Calculated properties

crystal & space group & case & functional & remark & calculated electronic band gap [eV] \\
\hline
ZrPtPdAu & Pmmm & - & DFT-HSE06 & doubtful: it relaxed to a cell whose proportions differ from the given one's by over 8% & 0.00 \\
Cd₂La₂CuAgP₄ & Cm & - & DFT-PBEsol & - & 0.29 \\
ScGaN2 & Cm & +2% uniaxial strain along [010], other dimensions held & DFT-HSE06 & - & 2.85 \\
TiPtSSe₃ & Pm & - & PBEsol+DMFT & - & 0.40 \\